Calculations on RuFeSc10 [P-1, No. 2] with DFT (r2SCAN) yield a vt (polycrystal) of 3.085 km s⁻¹ and a Debye temperature from elastic constants of 365.1 K. Calculations on a neutral Sb vacancy (5-fold site) in RhIrLaSb2 [P4/nmm, No. 129] (30-atom supercell) with DFT (r2SCAN) yield a DOS near EF (about ±0.4 eV) of 0.612 states/eV per atom. Calculations on B substituting for C in Ni3AuC [Pm-3m] (1 in 7) with PET-OMat-S (machine-learned potential) yield a ΔE_sub of -0.45 eV. Calculations on a Fe substitutional on Ag in AgTi2 [I4/mmm, No. 139] (1/9 substitution) with PET-OMat-S (machine-learned potential) yield a ΔE_sub of 0.77 eV. With PBEsol+D3, we obtain for a neutral Te vacancy (site 1 of 5) in Ga7Te10 [R32, No. 155] (34-atom supercell) a computed E_LUMO − E_HOMO of 0.288 eV. Calculations on BaPbF6 [R-3m] with DFT (r2SCAN) yield a computed E_LUMO − E_HOMO of 3.867 eV. Calculations on a P substitutional on Se (next to 2 Pt and 1 Te) in ordered PtS0.5SeTe0.5 [P21, No. 4] (with 25% phosphorus) with r2SCAN+rVV10 yield a lattice parameter along the a axis of 5.803 Å, a b lattice parameter of 7.631 Å, a unit-cell edge length c of 5.893 Å, a mean distance between the dopant and its 3 nearest neighbours of 2.373 Å and a relative variation of the volume per atom of -8.920 %. With r2SCAN+rVV10, we obtain for a Fe substitutional on Mo (site 2 of 2) in Mo2Zn3O9 [P21/m, No. 11] (1/4 substitution) a net magnetic moment of the simulation cell (spin only) of 2 μB and a maximum local spin moment of 1.356 μB. Calculations on a 2D form of CaPS3 [C2/m, No. 12] (2-layer) with HSE06+D3(BJ) yield an optical absorption of the free-standing film at λ = 589 nm of 0.000 % and an optical absorption of the free-standing film at λ = 193 nm of 23.78 %. Calculations on Sn3S4Se2 [P3m1] with MACE-MPA-0+D3(BJ) (machine-learned potential) yield a compression modulus of 35 GPa. Calculations on a neutral Ga-on-Ag antisite (site 1 of 3) in La2Ag4ZnGa3 [P-4m2] (30-atom cell) with DFT (r2SCAN) yield a DOS near EF (about ±0.4 eV) of 0.555 states/eV per atom. With DFT-PBEsol, we obtain for the CdBaOS(11-20) surface [P63mc, No. 186] (6.3 Å thin film) an ionisation energy of 4.66 eV. Calculations on the (010) surface of Mg8Au3Bi2 [Cmmm] (7.3 Å film) with DFT (r2SCAN) yield a DOS near EF (about ±0.2 eV) of 0.453 states/eV per atom. With DFT-PBEsol, we obtain for Cr6TiP4 [P-6m2, No. 187] an elastic stiffness coefficient c33 of 293.7 GPa, an elastic stiffness coefficient c44 of 112.6 GPa and a Voigt-Reuss-Hill Poisson ratio ν_VRH of 0.388. With DFT (LDA), we obtain for InZnMoF6 [P312, No. 149] a maximum local spin moment of 2.483 μB. With optB88-vdW, we obtain for Ag substituting for Mg in Mg2Pb [Fm-3m] (1 in 16) a DOS near EF (about ±0.4 eV) of 0.184 states/eV per atom. Calculations on the Ba2HgAsBi(1 0 0) surface [Cmc21, No. 36] (9.6 Å thin film) with HISS yield an electron affinity (EA) of 2.88 eV. Calculations on the RhIr(0 0 1) surface [Pmmn, No. 59] (10.8 Å thin film) with DFT-PBEsol yield a DOS near EF (about ±0.2 eV) of 1.262 states/eV per atom. Calculations on SrCuMnTe3 [P21/m] with PBEsol+DMFT yield a largest long-lived d-shell local moment in the paramagnetic state of 3.883 μB and an instantaneous d-shell moment (maximum over sites) of 3.993 μB. Calculations on a Zn substitutional on Co (site 3 of 7) in Ni2Co7Fe [P3m1, No. 156] (with 14.3% zinc) with DFT-PBEsol yield a lattice parameter along the a axis of 2.477 Å, a unit-cell edge length c of 20.14 Å, a mean distance between the dopant and its 12 nearest neighbours of 2.522 Å and a relative variation of the volume per atom of 2.614 %. With hybrid DFT (HSE06), we obtain for the AuRbC2(1 1 0) surface [P4/mmm, No. 123] (6.3 Å thin film) a computed band-gap energy of 3.32 eV. With DFT-PBEsol, we obtain for Pd2PtFe2Mn [P-1, No. 2] a magnetic moment of 1.77 Bohr magnetons per atom. Calculations on Ti substituting for Hf in Hf2NbC3 [P-3m1] (1 in 8) with DFT (r2SCAN) yield a DOS near EF (about ±0.4 eV) of 0.237 states/eV per atom. Calculations on the (010) surface of Rb2CdSbH [P21/m] (9.4 Å film) with HISS+SOC (remark: doubtful: it includes the strain energy of another functional's geometry) yield a surface formation energy of 0.29 J/m^2. Calculations on the Ga2Zr2La(1 0 0) surface [I4/mmm, No. 139] (8.5 Å thin film) with DFT-PBEsol yield a surface formation energy of 1.56 J/m^2. With DFT (r2SCAN), we obtain for the GaIrFeHf(1 1 0) surface [F-43m, No. 216] (8.7 Å thin film) a ⟨dNN⟩ of 2.611 Å, a z_max − z_min of the slab's atomic positions of 6.850 Å and a minimum distance between any two atoms of 2.589 Å. Calculations on CuRu3Ta2Ti2 [R3m, No. 160] with DFT-PBEsol (remark: without LO-TO splitting) yield a highest optical phonon frequency at Γ of 245 cm⁻¹. With hybrid DFT (HSE06), we obtain for the GaCuSrSi2(1 0 0) surface [I-4m2, No. 119] (8.5 Å thin film) (remark: doubtful: it includes the strain energy of another functional's geometry) a surface formation energy of 0.82 J/m^2. Calculations on GaAl4B7P12 [Cm, No. 8] (two solute atoms near each other) with B3PW91 yield a computed largest energy gap near the Fermi level of 1.529 eV and a computed E_LUMO − E_HOMO of 1.529 eV. With BEEF-vdW, we obtain for a Mg substitutional on Ni in ε-Ni3N (1/18 substitution) (remark: doubtful: it includes the strain energy of another functional's geometry) a ΔE_sub of -0.71 eV. Calculations on a S substitutional on Cl in trigonal InNa3Cl6 (1/24 substitution) with DFT (r2SCAN) yield a ΔE_sub of 2.91 eV. Calculations on a P substitutional on Te (site 3 of 4) in ZnCd5S2Te4 [P1, No. 1] (1/8 substitution) with DFT (r2SCAN) yield a computed largest energy gap near the Fermi level of 0.940 eV and a computed E_LUMO − E_HOMO of 0.000 eV.